Computed values

Within r²SCAN, CrRh2Pb (#139) (+2% biaxial strain in the (001) plane, other dimensions held) is found to have an average nearest-neighbor distance ⟨d_NN⟩ of 2.809 Å, a shortest Cr–neighbor distance in the first coordination shell of 2.809 Å and a longest Cr bond length in the first coordination shell of 3.005 Å. Within r²SCAN, ScRh4In3 (#47) (+3% uniaxial strain along [010], other dimensions held) is found to have an average nearest-neighbor distance ⟨d_NN⟩ of 2.774 Å, a shortest Rh–neighbor distance in the first coordination shell of 2.765 Å and a longest Rh bond length in the first coordination shell of 3.357 Å. Within r²SCAN, La2Y3PdPt (#2) (+1.5% biaxial strain in the (001) plane, other dimensions held) is found to have an average nearest-neighbor distance ⟨d_NN⟩ of 2.937 Å, a shortest Y–neighbor distance in the first coordination shell of 2.859 Å and a longest Y bond length in the first coordination shell of 3.039 Å. Cu2SnGeO6 (Pmm2) (-1.5% biaxial strain in the (001) plane, other dimensions held) was studied in r²SCAN+D3(BJ), where its average nearest-neighbor distance ⟨d_NN⟩ equals 1.874 Å, its shortest Sn–neighbor distance in the first coordination shell equals 1.951 Å and its longest Sn bond length in the first coordination shell equals 1.980 Å. Within GGA-PBEsol, Mn4Ni5 (#139) (+3% biaxial strain in the (001) plane, other dimensions held) (remark: not the ground state) is found to have an average nearest-neighbor distance ⟨d_NN⟩ of 2.493 Å, a shortest Ni–neighbor distance in the first coordination shell of 2.477 Å and a longest Ni bond length in the first coordination shell of 2.582 Å. YLuSi2O7 (#5) (on the lattice of YLuGe2O7) was studied in r²SCAN, where its average nearest-neighbor distance ⟨d_NN⟩ equals 1.769 Å and its average distance from the Si site to its 4 nearest neighbors equals 1.655 Å. Within GGA-PBEsol, a sheet of AmOBr is found to have an average nearest-neighbor distance ⟨d_NN⟩ of 2.577 Å, a vertical distance between the top and bottom atoms of 5.645 Å, a lattice parameter a of 3.860 Å and an average distance from the Br site to its 13 nearest neighbors of 3.525 Å. Cr7Ge (#200) (+2% biaxial strain in the (111) plane) was studied in r²SCAN (remark: doubtful), where its average nearest-neighbor distance ⟨d_NN⟩ equals 2.310 Å and its shortest Cr–neighbor distance in the first coordination shell equals 2.239 Å. Within r²SCAN+D3(BJ), W2V2S5Te3 (#6) (-2.25% biaxial strain in the (100) plane, other dimensions held) is found to have an average nearest-neighbor distance ⟨d_NN⟩ of 2.433 Å, a shortest V–neighbor distance in the first coordination shell of 2.300 Å and a longest V bond length in the first coordination shell of 2.388 Å. Within HSE, Rb2CdGeSe4 (#82) (+4.5% shear strain between [100] and [001]) is found to have an average nearest-neighbor distance ⟨d_NN⟩ of 2.680 Å, a shortest Cd–neighbor distance in the first coordination shell of 2.656 Å and a longest Cd bond length in the first coordination shell of 2.673 Å. Ba2Cu3Se2Te2 (#139) (on the lattice of Ba2Ag3Se2Te2) was studied in r²SCAN, where its average nearest-neighbor distance ⟨d_NN⟩ equals 2.848 Å and its average distance from the Cu site to its 4 nearest neighbors equals 2.759 Å. Within r²SCAN+rVV10, NbHf2Se2Te4 (P3m1) (on the lattice of NbMo2Se2Te4) is found to have an average nearest-neighbor distance ⟨d_NN⟩ of 2.757 Å and an average distance from the Hf site to its 6 nearest neighbors of 2.833 Å. Nb15In (#221) (+3% shear strain between [001] and [110]) was studied in r²SCAN, where its average nearest-neighbor distance ⟨d_NN⟩ equals 2.807 Å, its shortest In–neighbor distance in the first coordination shell equals 2.925 Å and its longest In bond length in the first coordination shell equals 3.314 Å. Within r²SCAN, CoSn2 (I4/mcm) (+3% uniaxial strain along [100], other dimensions held) is found to have an average nearest-neighbor distance ⟨d_NN⟩ of 2.721 Å, a shortest Sn–neighbor distance in the first coordination shell of 2.723 Å and a longest Sn bond length in the first coordination shell of 3.472 Å. Ni2CoAl3 (#123) (on the lattice of Pt2CoAl3) was studied in r²SCAN, where its average nearest-neighbor distance ⟨d_NN⟩ equals 2.588 Å and its average distance from the Ni site to its 12 nearest neighbors equals 2.695 Å. Within r²SCAN, MgTiRh4Zn2 (#123) (+3.6% shear strain between [100] and [001]) is found to have an average nearest-neighbor distance ⟨d_NN⟩ of 2.567 Å, a shortest Ti–neighbor distance in the first coordination shell of 2.556 Å and a longest Ti bond length in the first coordination shell of 2.653 Å.